{"compound": "Ag₄CdGe₂S₇", "space_group": "Cc, No. 9", "system": "chlorine replacing sulfur (Cl_S) (site 6 of 7), 1 out of 14", "method": "DFT (LDA)", "remark": "doubtful: the moment doesn't fit the electron count, so bands are partly filled on this k-mesh", "net spin magnetic moment per cell [μ_B]": 0.889, "largest single-site spin moment (m_max) [μ_B]": 0.189}
{"compound": "orthorhombic LaMnO₃", "system": "nickel replacing manganese (Ni_Mn), 1 out of 8", "method": "DFT-r2SCAN", "net spin magnetic moment per cell [μ_B]": 29, "largest single-site spin moment (m_max) [μ_B]": 3.715}